DFT results

With r²SCAN+U, we obtain for MnVO4 in No. 63 a mean Bader charge (Mn) of 1.92 e, a mean Bader charge (V) of 2.30 e and a mean Bader charge (O) of -1.06 e.
Calculations on BaSnP2 in I-42d with r²SCAN+rVV10 yield a mean Bader charge (Ba) of 1.40 e, a mean Bader charge (Sn) of 0.96 e and a mean Bader charge (P) of -1.18 e.
With r2SCAN, we obtain for Ba4O3F in Pm-3m a mean Bader charge (Ba) of 1.35 e, a mean Bader charge (O) of -1.50 e and a mean Bader charge (F) of -0.89 e.
With r2SCAN, we obtain for Zr3Cu2Zn in No. 227 a mean Bader charge (Zr) of 0.78 e, a mean Bader charge (Cu) of -0.88 e and a mean Bader charge (Zn) of -0.49 e.
Calculations on PtBr2 in No. 14 with r²SCAN+rVV10 yield a mean Bader charge (Pt) of 0.34 e and a mean Bader charge (Br) of -0.17 e.
With r²SCAN+U, we obtain for CoPdF6 in No. 148 a mean Bader charge (Co) of 1.67 e, a mean Bader charge (Pd) of 1.89 e and a mean Bader charge (F) of -0.59 e.
Calculations on AuGaSb in No. 2 with r2SCAN yield a mean Bader charge (Au) of -0.71 e, a mean Bader charge (Ga) of 0.48 e and a mean Bader charge (Sb) of 0.23 e.
With r2SCAN, we obtain for LiHf(CO3)(PO4) in No. 31 a mean Bader charge (Li) of 0.92 e, a mean Bader charge (Hf) of 2.82 e, a mean Bader charge (C) of 2.35 e, a mean Bader charge (P) of 3.93 e and a mean Bader charge (O) of -1.43 e.